glassy InGaZnO4, O atom (bonded to 1 In, 1 Ga and 1 Zn; 3.71 Å from the defect) at interstitial H (charge +1; as a hydroxyl; nearest metals Ga at 2.3 Å, Zn at 2.4 Å, Zn at 2.6 Å, In at 2.8 Å and In at 2.8 Å)
functional: HSE06 on r2SCAN geometries
remark: such values missed their lab check; a learned potential made the glass; includes a lasting rearrangement of the glass
electric quadrupole coupling constant C_Q of the O-17 nucleus: 5.83 MHz